First-principles data

| formula | functional | result |
|---|---|---|
| C(ads) as an atomic adsorbate on Al-terminated NiAl(100) | rev-vdW-DF2 | shortest adsorbate-to-substrate C–Al bond distance 2.02 Å; shortest adsorbate-to-substrate C–Ni bond distance 2.21 Å |
| adsorbed CH3N(CH2)CH2 on Al-terminated Ni2Al3(10-11) | rev-vdW-DF2 | shortest adsorbate-to-substrate C–Al bond distance 2.06 Å; shortest adsorbate-to-substrate N–Al bond distance 2.04 Å; longest C-N bond length in the adsorbate 1.52 Å |
| CHCHCHC on the (001) face of Al/Cu-terminated η2-CuAl in the b < c < a setting | rev-vdW-DF2 | shortest adsorbate-to-substrate C–Al bond distance 1.95 Å; shortest adsorbate-to-substrate C–Cu bond distance 2.17 Å; d_max(C-C) within the adsorbate 1.44 Å; longest C-H bond length in the adsorbate 1.10 Å |
| CH3CHCH adsorbed on Al-terminated D023-ZrAl3(110) | rev-vdW-DF2 | shortest adsorbate-to-substrate C–Al bond distance 2.03 Å; intra-adsorbate C–H bond length 1.10 Å; d_max(C-C) within the adsorbate 1.50 Å |